DFT results

Crystal  Symmetry  experiment  Functional  Result
rock-salt KBr  Fm-3m, cubic  electron mass 0.7 m_e (polaron, cyclotron resonance)  PBE+D3(BJ)  mean electron effective mass 0.38 electron masses
ordered Sn0.5Ge0.25Si0.25O2  Cmmm, orthorhombic  -  SCAN  hole mass (harmonic mean over directions) 1.446 m_e